{"formula": "rock salt-type Al₀.₇₅Sc₀.₂₅N:Gd (16.7% of cations)", "case": "fully relaxed Al₂₈Sc₁₂Gd₈N₄₈ supercell, one special quasi-random structure", "xc": "r2SCAN+rVV10", "remark": "not checked against measurements", "a-axis lattice parameter [angstrom]": 4.372}
{"formula": "HfCp(NMe2)3 adsorbed on bare rutile SnO2(110)", "case": "coverage 0.78 per nm², reacted: split into HfC9H17N2 (on O) and C2H6N (on Sn), 1 Hf-N bond opened", "xc": "HSE06-D3//r2SCAN+rVV10", "remark": "not checked against measurements; depends on the slab's thickness; other products may be lower", "ΔE_ads, reactive, from the gas phase (exothermic < 0) [eV]": -3.28}
{"formula": "single Sc atom on freestanding monolayer h-BN with a tetravacancy (one N and its three nearest neighbours missing)", "case": "in its adsorbed configuration", "xc": "r2SCAN+rVV10", "remark": "this method missed its lab check", "out-of-plane distance from the center plane of the sheet [angstrom]": 0.01}
{"formula": "an interstitial N2 molecule in amorphous Ga-Zn oxide (Ga:Zn = 2:1)", "case": "at a site beside a void where it rests at charge 0 as an N2 molecule, with N bonded to Zn at 2.32 Å, and N bonded to Zn at 2.35 Å, Zn at 2.45 Å, Fermi level at the conduction band minimum, against N2 gas", "xc": "DD-PBE0", "remark": "a learned potential made the glass; not checked against measurements; without dispersion; one site in one model; includes a lasting rearrangement of the glass", "defect formation energy E^f[X^q] for q = 0 [eV]": 1.29}
{"formula": "a-Al₂O₃ with an OH site density of 7.2 sites/nm²", "case": "reaction [C4H10O3Si]H* + MoO2Cl2 → [C4H10O3Si]MoO2Cl* + HCl at a full inhibitor layer of butyltrihydroxysilane (bound by Si(nBu)(OH)3 + OH* → SiC4H11O3* + H2O; 3.6 per nm²), 1.11 nm² supercell, gas pressure 10 Pa", "xc": "transition-state theory on rev-vdW-DF2//r2SCAN+rVV10", "remark": "not checked against measurements; an unconfirmed saddle; one patch of a glass that a learned potential made; the slab has a lower form; with estimated vibrations", "Arrhenius activation energy referenced to the adsorbed state at 400 °C [eV]": 0.80, "decadic logarithm of the rate coefficient in s⁻¹ for reaction out of the adsorbed state at 400 °C": 7.2, "log10 of the reaction probability at 400 °C": -6.9}
{"formula": "bare Ru(0001)", "case": "reaction Ti(NMe2)4 → Ti(NMe2)3* + NMe2* (Ti(NMe2)4 = tetrakis(dimethylamido)titanium), 1.01 nm² cell", "xc": "r2SCAN+rVV10", "atoms-in-molecules (AIM) charge of the reacting Ru atom at the transition state [e]": -0.08, "atoms-in-molecules (AIM) charge of the reacting Ti atom at the transition state [e]": 1.86, "atoms-in-molecules (AIM) charge of the reacting N atom at the transition state [e]": -1.13}
{"formula": "[TiO(OH)₄]2- + C₂H₅NO₂ = [TiO(C₂H₄NO₂)(OH)₃(H₂O)]2- (aqueous)", "case": "ligand, in any protonation state: glycinate", "xc": "r2SCAN-D4/SMD//B3LYP-D4 with no outer waters", "remark": "not checked against measurements, and ωB97M-V/SMD's mean absolute error on binding constants is 8.1 log units", "log K at 25 °C": 2.8}
{"formula": "anion dissociation (InCl(AsH₃)⁻ → In(AsH₃) + Cl⁻, gas phase)", "xc": "ωB97M-V//ωB97X-D3(BJ)", "remark": "not checked against measurements", "dissociation energy at 0 K [eV]": 1.41}
{"formula": "production of OH⁻ plus MnO by dissociative attachment of a free electron to vapor-phase MnO(OH)", "xc": "CCSD(T)//ωB97X-D3(BJ)", "remark": "not checked against measurements", "thermochemical threshold at 0 K [eV]": 1.96}
{"formula": "otherwise clean Al0.5Ga0.5N(10-10)", "case": "reaction NH3(g) + CH3* → NH2* + CH4(g) (exchange with a surface group; the molecule's H atom bonds to the surface group's C atom, and the rest of the molecule stays on the surface) at a surface Ga atom, a neighbouring N bears H, 1.27 nm² cell", "xc": "r2SCAN+rVV10", "remark": "one random arrangement of the alloy", "zero-point energy correction to the adsorption energy before reaction [eV]": 0.11, "ZPE correction to the reaction energy, separated reactants → separated products [eV]": 0.00}
{"formula": "diamond-cubic Ge", "sg": "Fd3̄m", "case": "Fe_Ge defect, spin magnetic moments of 2 and 3 μB in charge states 0 and -1, respectively, metastable in charge state -1", "xc": "DD-r2SCAN", "remark": "the spin is unsure; may be a broken-symmetry spin state; depends on the cell's size", "mass-weighted displacement ΔQ between charge states 0 and -1 [amu^½ Å]": 2.12, "maximum atomic displacement between charge states 0 and -1 [angstrom]": 0.07}
{"formula": "the reaction CH3CHCH* → CH3CCH* + H* on Mo(111)", "xc": "r2SCAN+rVV10//rev-vdW-DF2", "remark": "not checked against measurements", "ΔEr (each adsorbed species calculated separately) [eV]": -0.77}
{"formula": "reduced-density amorphous InGaZnO₄ (ρ = 5.53 g cm⁻³)", "case": "Ga atom (bonded to 4 O; 3.70 Å from the defect) at interstitial H (charge -1; as H on metal; nearest metals Ga at 1.5 Å, Ga at 2.5 Å, Ga at 2.6 Å, Zn at 3.2 Å and Ga at 3.4 Å)", "xc": "LAK on r2SCAN geometries", "remark": "such values missed their lab check; a learned potential made the glass; usually not the lowest form at this charge; includes a lasting rearrangement of the glass", "C_Q(⁷¹Ga) [MHz]": 16.8}
{"formula": "OH-terminated α-cristobalite SiO₂(101), 4.9 single SiOH/nm²", "case": "reaction O-SiMe3* + ZrCl4 → O-ZrCl3* + SiMe3Cl (inhibitor's displacement; following O-H* + SiMe3(NMe2) → O-SiMe3* + HNMe2; the grafted Si is bonded to one O of the surface), 1.63 nm² surface cell", "xc": "r2SCAN+rVV10", "ZPE(TS) − ZPE(adsorbed state) [eV]": 0.01, "zero-point correction to ETS, with the separated reactants as the zero of energy [eV]": 0.03, "zero-point energy correction to the adsorption energy before reaction [eV]": 0.02, "ZPE correction to the reaction energy, separated reactants → separated products [eV]": -0.01}
{"formula": "aqueous complexation equilibrium Ag(H₂O)₅⁺ + C₆H₅N₃ = Ag(C₆H₅N₃)(H₂O)₃⁺ + 2 H₂O", "case": "ligand, in any protonation state: benzotriazole", "xc": "r2SCAN-D4/SMD//B3LYP-D4 with no outer waters", "remark": "the same calculation in ωB97M-V/SMD missed its lab check; the method's mean absolute error on like measurements is 8.8 log units; a structure keeps a stray imaginary mode", "decadic logarithm of the complexation constant at 25 °C": 0.1}
{"formula": "AlHCl₂* → AlCl₂* + H* on Cu(111)", "xc": "harmonic transition-state theory on optB88-vdW//rev-vdW-DF2", "remark": "the same calculation in rev-vdW-DF2 missed its lab check on barriers", "common logarithm of the rate constant of the back reaction in s⁻¹ per site, at 300 °C and unit coverages": 11.7, "log10 of the reactive sticking coefficient at 300 °C": 0.0}